Computed values

GGA-PBE run on VCO3 (space group R-3c) finished: density = 3.74 g/cm³, energy relative to competing phases = 308 meV/atom, cohesive energy per atom = 6.04 eV/atom
r2SCAN meta-GGA run on ZrFe₂Ge₂ (space group I4/mmm) finished: volume = 15 Å³/atom